First-principles data

iPrOH adsorbed on bare monoclinic HfO2(-111), coverage 0.76 per nm², intact by HSE06-D3//r2SCAN+rVV10 → adsorption energy (negative if bound) -1.65 eV
TiI₃* on Si-terminated TiSi(210) (cell axes b < c < a) by r2SCAN+rVV10//rev-vdW-DF2 (remark: the same calculation in rev-vdW-DF2 missed its lab check) → adsorption energy (negative if bound) -3.67 eV, formation energy (against Ti(s), HI(g) and H2(g)) -6.49 eV
Zr(MeCp)2Me(OMe) adsorbed on bare Cu(111), molecular adsorption, coverage 0.67 nm⁻² by vdW-DF2 (remark: the same calculation in r2SCAN+rVV10 missed its lab check) → adsorption energy (negative if bound) -0.73 eV
C₂H₄ adsorbed on the O-precovered Al-terminated θ-CuAl₂(001) surface (10.9 O atoms/nm²), supercell area of 1.46 nm² by rev-vdW-DF2 (remark: this method missed its lab check on clean surfaces; the surface itself rearranges; the layer rearranges into a higher form than its reference, and a lower one may exist; the layer has a lower arrangement that the search missed; may include a further rebuilding of the surface) → adsorption energy (negative if bound) -0.80 eV, change in adsorption energy from the clean surface (positive if weaker) 0.39 eV
O-precovered Mo(110) (8.0 O per nm²) with adsorbed HF, supercell area of 1.12 nm² by r2SCAN+rVV10//rev-vdW-DF2 (remark: the same calculation in rev-vdW-DF2 missed its lab check on clean surfaces) → adsorption energy (negative if bound) -0.53 eV, change in adsorption energy from the clean surface (positive if weaker) -0.12 eV
RuCp2 adsorbed on fluorinated monoclinic ZrO2(-111), with 18.0 F per nm², molecular adsorption, coverage 0.75 nm⁻² by RPBE-D3//r2SCAN+rVV10 (remark: not checked against measurements; the surface is metastable, as it has a lower form; a bond of the surface opens) → adsorption energy (negative if bound) -1.09 eV
AlMe3 adsorbed on α-quartz SiO2(10-10) with 7.6 vicinal silanols per nm², molecular adsorption, coverage 0.76 nm⁻² by RPA+rSE@PBEsol//r2SCAN+rVV10 (remark: not checked against measurements; counts from the monomer, though the vapour can be largely dimers) → adsorption energy (negative if bound) -1.03 eV
RuCp2 adsorbed on Si0.5Ge0.5(100), with OH on each dimer's Si and H on its Ge, on alternate sides of the row, coverage 0.82 per nm², intact by r2SCAN+rVV10 (remark: not checked against measurements; one random arrangement of the alloy) → adsorption energy (negative if bound) -0.85 eV
BCl₃ adsorbed on Si(100)-(2×1) with one OH and one H per dimer, all OH on the same side of the row, molecular adsorption, coverage 0.85 nm⁻² by HSE06-D3//r2SCAN+rVV10 (remark: not checked against measurements; at best metastable, as a reacted form is lower in r2SCAN+rVV10) → adsorption energy (negative if bound) -1.14 eV
H₂O over Pt(111) partly covered by a (2×2) O adlayer of one-quarter monolayer in fcc threefold hollows, molecular adsorption, coverage 0.94 nm⁻² by rev-vdW-DF2 (remark: not checked against measurements) → adsorption energy (negative if bound) -0.48 eV
cyclo[CH2CH2CH2CH2CH2] adsorbed on Hf/N-terminated HfN(100) by RPBE//rev-vdW-DF2 (remark: the same calculation in rev-vdW-DF2 missed its lab check; the program warned about an electronic state) → adsorption energy (negative if bound) 0.28 eV, formation energy (against CH4(g) and H2(g)) 4.38 eV
Ru(tmm)(CO)3 adsorbed on Ru/Si-terminated CsCl-type RuSi(110), tmm: trimethylenemethane by RPBE//rev-vdW-DF2 (remark: the same calculation in rev-vdW-DF2 missed its lab check) → adsorption energy (negative if bound) 0.45 eV, formation energy (against Ru(s), CH4(g), H2O(g) and H2(g)) 11.25 eV
Ru(PF₃)₅(ads) on Ru(0001) by r2SCAN+rVV10//rev-vdW-DF2 (remark: the same calculation in rev-vdW-DF2 missed its lab check) → adsorption energy (negative if bound) -0.79 eV, formation energy (against Ru(s), HF(g), PH3(g) and H2(g)) -11.29 eV
SiH₃(NiPr₂) adsorbate on θ-TaN(0001) with 100% NH occupancy of the next N layer sites, molecular adsorption, coverage 1.12 nm⁻² by r2SCAN+rVV10 (remark: not checked against measurements; an idealized termination) → adsorption energy (negative if bound) -0.66 eV
Al(C₂H₅)₂(acac) fragment on mixed-terminated (Al/Sc) Al₃Sc(111), acac: acetylacetonate by optB88-vdW//rev-vdW-DF2 (remark: the same calculation in rev-vdW-DF2 missed its lab check) → adsorption energy (negative if bound) -1.55 eV, formation energy (against Al(s), CH4(g), H2O(g) and H2(g)) 4.29 eV
NH₂ over Ir(111) partly covered by a (2×2) O adlayer of one-quarter monolayer in fcc threefold hollows, molecular adsorption, coverage 0.98 nm⁻² by vdW-DF2 (remark: not checked against measurements) → adsorption energy (negative if bound) -2.19 eV
cyclo[CH₂CH₂CH₂CH₂CHCH](ads) on Co(0001) by rev-vdW-DF2 (remark: this method missed its lab check) → adsorption energy (negative if bound) -1.08 eV, formation energy (against CH4(g) and H2(g)) 4.15 eV
CoCp(CO)2 adsorbed on Si-terminated CoSi2(111) precovered with 1.3 Co(Cp) per nm², supercell area of 1.49 nm² by RPBE//rev-vdW-DF2 (remark: the same calculation in rev-vdW-DF2 missed its lab check on clean surfaces; an adsorbed state may be short-lived) → adsorption energy (negative if bound) 0.56 eV, change in adsorption energy from the clean surface (positive if weaker) 0.51 eV
SiCl4 adsorbed on AlN(0001), with OH on three in four of the top Al atoms and H2O on the rest, coverage 1.00 per nm², intact by HSE06-D3//r2SCAN+rVV10 (remark: not checked against measurements; partly dissociated, with a bond stretched by over 18%; the slab has an unscreened polarization field; the surface is metastable, as it has a lower form; a bond of the surface opens) → adsorption energy (negative if bound) -0.86 eV
EtNH2 adsorbed on hydroxylated α-Al2O3(0001), with 15.3 bridging OH per nm², molecular adsorption, coverage 0.73 nm⁻² by RPBE-D3//r2SCAN+rVV10 (remark: not checked against measurements) → adsorption energy (negative if bound) -0.63 eV
benzotriazole adsorbed on β-Si3N4(0001) with 6.0 F and 6.0 NH per nm², coverage 0.67 per nm², intact by ωB97M-V//r2SCAN+rVV10 (remark: not checked against measurements) → adsorption energy (negative if bound) -0.73 eV
BF₃ adsorbate on the clean (111) surface of nickel, molecular adsorption, coverage 1.20 nm⁻² by vdW-DF2 (remark: the same calculation in r2SCAN+rVV10 missed its lab check) → adsorption energy (negative if bound) -0.20 eV
atomic fluorine on the bare W(110) surface, adsorbate surface density 0.88 × 10¹⁸ m⁻² by rev-vdW-DF2 (remark: the same calculation in r2SCAN+rVV10 missed its lab check) → adsorption energy (negative if bound) -5.08 eV, adsorption energy (against half a free F2 molecule) -3.90 eV
AlCpI2 adsorbed on Al-terminated Al3Ta(110) by optB88-vdW//rev-vdW-DF2 (remark: the same calculation in rev-vdW-DF2 missed its lab check) → adsorption energy (negative if bound) -2.59 eV, formation energy (against Al(s), CH4(g), HI(g) and H2(g)) 1.09 eV